formula  space group  theory  remark  result
KAg3HfTe4  P-43m  PBEsol  -  lowest optical phonon at the zone centre (negative if imaginary) 37.64 cm⁻¹; mean electronic relative permittivity 6.142; long-wavelength refractive index (mean over directions) 2.478; birefringence (extraordinary less ordinary index) 0.000
FeCo4Pt  P6/mmm  EAM (force field)  -  lowest optical phonon at the zone centre (negative if imaginary) -93.02 cm⁻¹
BeCu2PbS4  I-42m  SevenNet-0 (machine-learned potential)  -  lowest optical phonon at the zone centre (negative if imaginary) 62.51 cm⁻¹
Na2LiRhH6  P-3m1  MACE-MPA-0 (machine-learned potential)  -  lowest optical phonon at the zone centre (negative if imaginary) 47.55 cm⁻¹
PbZnSn2SeS3  Cm  PET-OMat-S (machine-learned potential)  doubtful: it relaxed to a cell whose proportions differ from the given one's by over 8%  lowest optical phonon at the zone centre (negative if imaginary) 34.54 cm⁻¹
TiCo4Pt  F-43m  LDA  -  lowest optical phonon at the zone centre (negative if imaginary) 86.35 cm⁻¹
Rb2Na2AuBr2Cl  P2/m  PET-OMat-S (machine-learned potential)  -  lowest optical phonon at the zone centre (negative if imaginary) -80.65 cm⁻¹
Ga7P2Bi2Sb3  R3m  PET-OMat-S (machine-learned potential)  -  lowest optical phonon at the zone centre (negative if imaginary) 23.34 cm⁻¹